Computed values

Task: estimate the r2SCAN+rVV10 result for a-In0.8Al0.11Sn0.09O1.55 (remark: a learned potential made the glass).
Answer: volumetric mass density 6.52 g/cc

Q: What does r2SCAN+rVV10 give for amorphous As40Ge10Te50 (remark: a learned potential made the glass)?
A: The volumetric mass density is 5.27 g/cc.

Q: What does r2SCAN+rVV10 give for a-Si0.71Al0.29O1.86 (remark: a learned potential made the glass)?
A: The volumetric mass density is 2.37 g/cc.

Task: estimate the r2SCAN+rVV10 result for amorphous Hf48Sc23Al19La10 oxide (remark: a learned potential made the glass).
Answer: volumetric mass density 6.89 g/cc

Q: What does r2SCAN+rVV10 give for a-Se0.55Te0.32Ga0.13 (remark: a learned potential made the glass)?
A: The volumetric mass density is 4.97 g/cc.

Q: What does r2SCAN+rVV10 give for a-Se0.5Te0.42Ge0.08 (remark: a learned potential made the glass)?
A: The volumetric mass density is 5.00 g/cc.

Q: What does r2SCAN+rVV10 give for a-Si0.77Y0.23O1.89 (remark: a learned potential made the glass)?
A: The mass per unit volume is 2.914 g/cc, the modulus of elasticity in tension is 67.909 GPa, the average coordination number of the cations is 4.498, the mean nearest-neighbour bond distance is 1.838 Å and the formation energy per atom is -3.155 eV per atom.

Q: What does r2SCAN+rVV10 give for a-Hf0.67Zr0.25Al0.08O1.96 (remark: a learned potential made the glass)?
A: The volumetric mass density is 8.15 g/cc.